Computed values

PET-OMat-S (machine-learned potential) predicts that ordered In₀.₅Ga₀.₅Te in I222 (biaxial ε∥ = +2%, (100) plane) has an energy difference ΔE with respect to the unstrained lattice of 2.663 meV atom⁻¹ and an average in-plane stress (tensile positive) of 0.656 GPa.
vdW-DF2 predicts that In₇AlP₃Sb₅ in P3m1 (biaxial ε∥ = +2.4%, (0001) plane) has an energy difference ΔE with respect to the unstrained lattice of 8.725 meV atom⁻¹ and an average in-plane stress (tensile positive) of 1.560 GPa.